| crystal | system | functional | remark | result |
|---|---|---|---|---|
| an O vacancy with 2 La in place of 2 Hf beside it near the interface of monoclinic HfO2(001) on amorphous SiO2 | 0.7 Å into the monoclinic HfO2 from interface 1 | HSE06 hybrid DFT | one site in one model; a hybrid's energy for a metal is a doubtful reference; not checked against measurements | passivation reaction energy (negative if exothermic) exchanging atoms with double hcp La and hcp Hf (Fermi level at mid-gap of monoclinic HfO2) -0.05 eV |
| V_O with 2 La replacing 2 adjacent Hf near the a-HfO2/a-InGaZn4O7 interface | 0.2 Å into the a-HfO2 from interface 1 | r2SCAN meta-GGA | one site in one model; the defect moves or rebonds away from this site; a lower structure may be missing; not checked against measurements | passivation reaction energy (negative if exothermic) exchanging atoms with double hcp La and hcp Hf (Fermi level at mid-gap of amorphous InGaZn4O7) 4.80 eV |
| V_O with 2 La replacing 2 adjacent Hf near the a-HfO2/a-In2O3 interface | 1.0 Å into the a-HfO2 from interface 1 | HISS | one site in one model; a lower structure may be missing; a hybrid's energy for a metal is a doubtful reference; not checked against measurements | passivation reaction energy (negative if exothermic) exchanging atoms with double hcp La and hcp Hf (Fermi level at mid-gap of amorphous In2O3) 5.72 eV |